Simulation summary

With r²SCAN, we obtain for C in an interstitial position in α-Al2O3 in R-3c a Bader charge of the C atom (defect charge +4) of 2.35 e, a Bader charge of the C atom (defect charge +2) of 0.81 e, a Bader charge of the C atom (defect charge 0) of -0.41 e, a Bader charge of the C atom (defect charge -1) of -1.22 e and a Bader charge of the C atom (defect charge -2) of -1.86 e.
Calculations on Li on Zn's site next to a vacancy of Zn in wurtzite ZnO in P63mc (charge -2, spin 1/2, about C1 symmetry, nucleus: Zn with 4 O at 1.93 to 1.99 Å, 3.48 Å from the atom with the most spin) with PBEsol on HSE06 geometries yield a quadrupole coupling eQVzz/h of ⁶⁷Zn of -8.89 MHz and a net spin on the atom (in its Voronoi cell) of 0.002 electrons.
Calculations on an Al atom (in C4H10Al; bonded to 2 C, and to 2 O of the surface) of reacted AlEt3 (split into C4H10Al (on O) and C2H5 (on Ga)) on bare non-crystalline InGaZnO4 (coverage 0.86 × 10¹⁴ cm⁻²) with r2SCAN ΔSCF on r2SCAN+rVV10 geometries (remark: not checked against measurements; one small patch, and a learned potential made the glass; other products may be lower) yield a core-level Al 2p3/2 binding-energy shift (relative to Al bonded to 3 C in gaseous AlEt3) of -0.73 eV, an initial-state part of the Al 2p3/2 shift (relative to Al bonded to 3 C in gaseous AlEt3) of 0.41 eV and a final-state (screening) part of the Al 2p3/2 shift (relative to Al bonded to 3 C in gaseous AlEt3) of -1.14 eV.
Calculations on gaseous NiCl (name: nickel monochloride) with binary-encounter-Bethe (BEB) theory on Hartree-Fock orbitals with an ωB97M-V threshold (remark: not checked against measurements; its ionization threshold is unsure; Hartree-Fock's electronic state may differ from DFT's; an electronic state is unsure) yield a peak total electron-impact ionization cross section of 7.46 Å² and an electron energy at the peak of the ionization cross section of 76 eV.